When Al(CH₂CHCH₂)(ads) on NiAl(110) with Al/Ni termination is calculated with rev-vdW-DF2, the minimum bond length from adsorbed-species aluminum to surface nickel is 2.35 Å, the shortest Al(adsorbate)–Al(surface) bond length is 2.76 Å, the Al-C bond length of the adsorbed species is 1.99 Å, the maximum C–H bond distance in the adsorbate is 1.10 Å and the d_max(C-C) within the adsorbate is 1.48 Å.